{"formula": "reaction cyclo[CH2CH2CH2CH2CH2]* → cyclo[CH2CH2CH2CH2CH]* + H* on Si-terminated hexagonal MoSi2(10-11)", "xc": "RPBE//rev-vdW-DF2", "remark": "not checked against measurements", "reaction energy (each species adsorbed separately) [eV]": 0.02}
{"formula": "Heusler AlHfNi2", "xc": "RPBE", "remark": "not checked against measurements", "squared Drude plasma energy [eV²]": 21.1}
{"formula": "hydroxylated monoclinic ZrO2(-111), with 2.3 terminal OH, 2.3 bridging OH and 2.3 H2O per nm²", "case": "reaction O-H* + GaMe3 → O-GaMe2* + CH4 (first ligand exchange), 1.33 nm² cell", "xc": "HSE06-D3(BJ)//r2SCAN+rVV10", "remark": "not checked against measurements", "reaction energy (from the separated reactants to the separated products) [eV]": -2.09, "reaction energy (from the separated reactants to the adsorbed products, before desorption) [eV]": -2.40, "desorption energy of the gaseous product [eV]": 0.31}
{"formula": "bare a-InGaZnO4", "case": "surface O atom (bonded to Ga, and to Al of the adsorbate; 0.4 Å below the adsorbate-free surface's top heavy atom) beside the adsorbed product of the step AlMe2* → AlMe* + Me* (earlier: AlMe3 monomer dissociates at its bond to Me), coverage 0.86 per nm²", "xc": "PBEsol ΔSCF on r2SCAN+rVV10 geometries", "remark": "its lab check passed, but had no case like this; one small patch, and a learned potential made the glass; the product may have lower forms", "core-level O 1s binding energy (from the vacuum level of the adsorbate-free surface, calibrated to one measured line) [eV]": 536.12, "core-level O 1s binding-energy shift (relative to the substrate's own line) [eV]": 0.04}
{"formula": "layer of Ta adatoms on the Si-terminated (10-12) surface of TaSi2", "case": "1.53 nm² cell", "xc": "r2SCAN+rVV10//rev-vdW-DF2", "remark": "not checked against measurements; the surface itself rearranges; may be far too high, as forms that rebuild the surface were set aside", "mean formation energy per adsorbate (17.0 per nm², against Ta(s)) [eV]": 0.36, "mean formation energy per adsorbate (17.7 per nm², against Ta(s)) [eV]": 0.37}
{"formula": "silicon", "case": "interstitial scandium, charge +2, spin 1/2, about C3v symmetry, nucleus: Si with 4 Si at 2.35 to 2.36 Å, 4.55 Å from the atom with the most spin, mean of 3 alike", "xc": "DD-PBE0 on HSE06 geometries", "remark": "rough, as it's sensitive to the k-mesh; the isotropic part lacks core polarization", "isotropic ²⁹Si hyperfine coupling a [MHz]": -11.0, "axial ²⁹Si hyperfine coupling b (A∥ = a + 2b) [MHz]": -0.28}
{"formula": "x = 1.5 composition of a-SiOₓ modeled by Si44O66", "case": "reaction Si-O + HF → Si-F + H-O of one molecule with one Si-O bond, at one 1.65 Å bond picked for a low product, with the attacked Si bonded to 2 O and 2 Si, and the leaving O to 2 Si at an angle of 153° to the bond", "xc": "transition-state theory on r2SCAN+rVV10", "remark": "not checked against measurements; the glass is a bond-switching model; no tunnelling or back reaction", "log10 of the prefactor in s⁻¹ (including the zero-point term, 25 °C)": 12.9, "log10 of the rate constant in s⁻¹ (once the molecule is beside the bond, 400 °C)": 5.5, "log10 of the rate per bond in s⁻¹ (in equilibrium with the gas at 1 bar, 400 °C)": 2.0, "log10 of the prefactor in s⁻¹ (including the zero-point term, 400 °C)": 12.2, "log10 of the rate constant in s⁻¹ (once the molecule is beside the bond, 900 °C)": 8.1, "log10 of the rate per bond in s⁻¹ (in equilibrium with the gas at 1 bar, 900 °C)": 3.5}
{"formula": "initially bare Cu(110), after adsorbing 11.2 I per nm²", "case": "0.72 nm² cell", "xc": "r2SCAN+rVV10", "remark": "a rebuilt layer, which a real surface needn't reach", "mean Bader charge (added I bonded to 3 Cu) [e]": -0.27, "mean I-Cu bond length (added I bonded to 3 Cu) [Å]": 2.649}
{"formula": "SiF3 adsorbed on the TiSi2 (131) facet terminated by silicon and titanium (C54 structure, a axis shortest, c axis longest)", "xc": "rev-vdW-DF2", "shortest bond from adsorbate F to surface Ti [Å]": 2.12, "shortest bond from adsorbate Si to surface Si [Å]": 2.47, "shortest bond from adsorbate Si to surface Ti [Å]": 2.82, "longest F-Si bond length within the adsorbate [Å]": 1.76}
{"formula": "amorphous Si2N2O with 1.7 NH2, 3.4 OH and 3.4 NH per nm²", "case": "etch step (*NH)2(*O)SiF + HF(g) → (*NH)(*O)SiF2 + *NH2 (HF breaking the Si-N back bond), at the Si that starts bonded to F at 1.59, O at 1.64, N at 1.69 and N at 1.71 Å, whose 1.71 Å bond breaks, 1.18 nm² cell", "xc": "r2SCAN+rVV10", "remark": "its edge-sharing tetrahedra may be unusually reactive; one patch of a glass that a learned potential made; one site of one small amorphous model; the surface is metastable, as it has a lower form", "zero-point correction to the reaction energy (from the separated reactants to the product) [eV]": 0.11}
{"formula": "Sn7Ru3", "sg": "Im-3m, No. 229", "case": "r2SCAN structure", "xc": "HSE06 + Boltzmann transport with a constant mean free path", "remark": "the same calculation in r2SCAN missed its lab check", "apparent carrier density from the size of the mean Hall coefficient at 295 K [×10²² cm⁻³]": 0.661, "Hall mobility at 295 K per nm of mean free path [cm²/(V s)]": 3.68}
{"formula": "one platinum atom on free-standing monolayer 1H-WSe2 with a vacancy of one tungsten and all its six selenium neighbours", "xc": "RPBE on r2SCAN+rVV10 geometries", "remark": "the same calculation in r2SCAN+rVV10 missed its lab check; the empty opening is metastable", "binding energy (at its deepest site, against the free atom, positive if bound) [eV]": 6.55, "energy relative to an adatom on the pristine sheet (at its deepest site) [eV]": -4.81}
{"formula": "reaction Mo(CH2CHCHCH2)* + O* → Mo* + CH2CHCH(CH2)O* on Mo(110)", "xc": "RPBE//rev-vdW-DF2", "remark": "the path may rise further; a much lower path may exist; only an estimate, as no saddle converged", "activation barrier from the separately adsorbed reactants [eV]": 3.03}
{"formula": "Ru(0001) (clean surface)", "case": "reaction Hf(OtBu)4 → Hf(OtBu)3* + OtBu* (Hf(OtBu)4 = tetrakis(tert-butoxo)hafnium) at a full inhibitor layer of (dimethylamino)trimethylsilane (bound by SiMe3(NMe2) → SiC5H14N* + ½ H2; 1.9 per nm²), less one molecule per cell,, 1.57 nm² cell, gas at 10 Pa", "xc": "transition-state theory on r2SCAN+rVV10", "remark": "not checked against measurements; an unconfirmed saddle; the product can fall back, so it assumes a further step that takes 1 s; with estimated vibrations", "log10 of the net rate per site in s⁻¹, ignoring competing reactions (150 °C)": -11.7, "log10 of the net rate per site in s⁻¹, ignoring competing reactions (250 °C)": -12.9, "log10 of the net rate per site in s⁻¹, ignoring competing reactions (350 °C)": -13.6}
{"formula": "gaseous AlMeBr2⁺", "case": "doublet, cation of: dibromo(methyl)aluminium", "xc": "ωB97X-D3(BJ)", "Hirshfeld charge on the Al atom [e]": 0.67, "Hirshfeld charge on the methyl ligand [e]": 0.01, "Hirshfeld charge on each Br atom [e]": 0.16, "Hirshfeld spin population on the Al atom": 0.01, "Hirshfeld spin population on the methyl ligand": 0.00, "Hirshfeld spin population on each Br atom": 0.49}
{"formula": "CH3I on the Al/Co-terminated (110) surface of CoAl", "xc": "r2SCAN+rVV10//rev-vdW-DF2", "remark": "the same calculation in rev-vdW-DF2 missed its lab check; the slab's lower magnetic state isn't used", "adsorption energy (negative if bound) [eV]": -1.24, "formation energy (against CH4(g), HI(g) and H2(g)) [eV]": -0.51}